Simulation summary

monoclinic (C₂H₈N)₂(Br₂)Br₂ [No. 12] by r2SCAN+D4 → computed band gap E_g 2.55 eV
spinel ZnV₂O₄ by DFT-r2SCAN → computed band gap E_g 0.30 eV
rhombohedral La₂Zn₁₇ [No. 166] by DFT-PBE → computed band gap E_g 0.00 eV
rhombohedral LiGeCl₃ [No. 161] by DFT-HSE06 → computed band gap E_g 4.36 eV
orthorhombic SrTa₂O₆ [No. 62] by DFT-HSE06 → computed band gap E_g 4.91 eV [experiment: band gap 4.4 eV (orthorhombic)]
monoclinic Cu(OH)F [No. 14] by DFT-HSE06 → computed band gap E_g 4.26 eV
tetragonal PbMoTeO₆ [No. 113] by DFT-HSE06 → computed band gap E_g 3.38 eV
tetragonal SrMnN [No. 129] by DFT-r2SCAN → computed band gap E_g 0.00 eV
cubic AcIrS [No. 198] by DFT-r2SCAN → computed band gap E_g 0.29 eV
Ir3AsS4 [Cc] by DFT-HSE06 → computed band gap E_g 1.64 eV
monoclinic Nb₂Mo₂O₁₁ [No. 12] by DFT-HSE06 → computed band gap E_g 3.54 eV
trigonal MgCd(CO₃)₂ [No. 163] by DFT-HSE06 → computed band gap E_g 5.23 eV